Formula & Case & Method & Remark & Shift of the top interface's electron barrier from the stoichiometric interface's [eV] \\
\hline
(001)-oriented polar orthorhombic Hf₀.₅Zr₀.₅O₂ (space group Pca2_1) between short-circuited (110)-oriented molybdenum electrodes & abrupt-interface single-domain slab with 8 cation planes, ordered cation arrangement, film lattice imposed in plane on bcc Mo, zero of polarization at cubic fluorite, 1/2 O inserted at the top interface per topmost cation, P toward the top electrode & PBEsol on r²SCAN+rVV10 geometries & not checked against measurements & 0.09 \\
a shorted capacitor of polar (Pca21) Hf0.5Zr0.5O2 (111) between Ru(0001) electrodes & 6 cation planes thick, ordered alloy, hcp Ru strained to fit the film, abrupt single-domain model, polarization counted from cubic fluorite, with Nb in place of all the outermost cations and 1/2 O added for each outermost cation at its top interface, polarized away from the top interface & TASK on r²SCAN+rVV10 geometries & not checked against measurements & -0.55 \\
(001)-oriented polar orthorhombic Hf₀.₅Zr₀.₅O₂ (space group Pca2_1) between short-circuited (110)-oriented tungsten electrodes & 8 cation planes thick, ordered alloy, bcc W strained to fit the film, abrupt single-domain model, polarization counted from cubic fluorite, with Ti in place of all the outermost cations at its top interface, polarized away from the top interface & TASK on r²SCAN+rVV10 geometries & not checked against measurements & 0.22 \\
shorted FeCAP made of (001)-oriented Pca21 Hf₀.₅Zr₀.₅O₂ and (111)-oriented, titanium-terminated TiN electrodes & 8 cation planes thick, ordered alloy, rock-salt TiN strained to fit the film, abrupt single-domain model, polarization counted from cubic fluorite, with 1/2 O removed for each outermost cation at its top interface, polarized away from the top interface & RPBE on r²SCAN+rVV10 geometries & not checked against measurements; the film became distorted at an interface; the reference film became distorted at an interface & 0.16 \\